Calculations on the Ti_Ga–O_i pair in β-Ga2O3 (C2/m) (charge 0, spin 1/2, on the Ga site with 6 O at a mean 2.00 Å, about C1 symmetry, nucleus: Ga with 5 O at 1.85 to 2.01 Å, 2.01 Å from the atom with the most spin) with DD-PBE0 on HSE06 geometries (remark: this charge is never the stable one; the isotropic part lacks core polarization) yield a Fermi contact term for ⁶⁹Ga of -101 MHz and a Ga-69 dipolar hyperfine constant A_dip (A∥ = A_iso + 2A_dip) of -2.91 MHz. Calculations on the Fe_Ga–In_Ga pair in wurtzite GaN (P63mc) (charge 0, spin 5/2, about Cs symmetry, nucleus: Ga with 4 N at 1.94 to 1.95 Å, 3.15 Å from the atom with the most spin, mean of 2 alike) with DD-PBE0 on HSE06 geometries (remark: the isotropic part lacks core polarization) yield a Fermi contact term for ⁶⁹Ga of 7.02 MHz and a Ga-69 dipolar hyperfine constant A_dip (A∥ = A_iso + 2A_dip) of 1.01 MHz. Calculations on Zr_Ga in ZB GaAs (charge 0, spin 1/2, about D2 symmetry, nucleus: Ga with 4 As at 2.44 to 2.45 Å, 8.04 Å from the atom with the most spin, mean of 4 alike) with r2SCAN on HSE06 geometries (remark: another electronic state than HSE06's; the isotropic part lacks core polarization; in a test radical the isotropic part was over 25% off the all-electron value) yield a Fermi contact term for ⁶⁹Ga of 8.52 MHz and a Ga-69 dipolar hyperfine constant A_dip (A∥ = A_iso + 2A_dip) of 0.33 MHz.